With r²SCAN ΔSCF, we obtain for an In atom (neighbours O at 2.10, 2.12, 2.15, 2.23, 2.29 and 2.38 Å; nearest metal Zn at 3.14 Å) in underdense amorphous InGaZnO4 of density 5.24 g/cm³ (undefected host, quenched structure no. 5) (remark: not checked against measurements; a learned potential made the glass) a core-level In 3d binding-energy shift (relative to its element's mean in the defect-free film) of -0.09 eV.